DFT results

* In-Ga-Zn oxide (amorphous, 2:1:2 metal atomic ratio), O atom (neighbours Ga at 2.01 Å (which has 5 O), In at 2.09 Å (3 O), In at 2.23 Å (6 O), In at 2.49 Å (6 O); 3.33 Å from the defect) at an O vacancy holding one H (charge 0; as H on metal; the missing O was bonded to 2 In and 1 Ga; nearest metals Ga at 1.6 Å, In at 1.8 Å, In at 3.2 Å, Ga at 3.2 Å and Zn at 3.5 Å): HSE06 on r2SCAN geometries (remark: not checked against measurements; a learned potential made the glass; this form is never the stable one in HSE06) isotropic ¹⁷O hyperfine coupling -34.9 MHz, principal ¹⁷O hyperfine value (smallest in size) -25.0 MHz, principal ¹⁷O hyperfine value (middle in size) -25.4 MHz, principal ¹⁷O hyperfine value (largest in size) -54.2 MHz